First-principles data

compound, space group, system, theory, remark, result
ordered Mg₀.₇₅Cd₀.₂₅Te, "P4̄3m, cubic", "Ag interstitial, an ordered alloy, with the pure elements as reservoirs", r2SCAN+rVV10 with HSE06 band edges, a lower state may be missing; not checked against measurements, formation energy with the Fermi level at midgap 0.82 eV; favored charge state for the Fermi level at the gap center 1 e
ordered Ga₀.₂₅Al₀.₇₅P, "P4̄3m, cubic", "Cl incorporated on the P sublattice, an ordered alloy, with the pure elements as reservoirs", HSE06 hybrid DFT, not checked against measurements, formation energy with the Fermi level at midgap 0.89 eV; favored charge state for the Fermi level at the gap center 2 e; formation energy at the VBM for charge state +2 -1.42 eV; formation energy at the VBM for charge state +1 0.32 eV; formation energy at the VBM for charge state 0 2.25 eV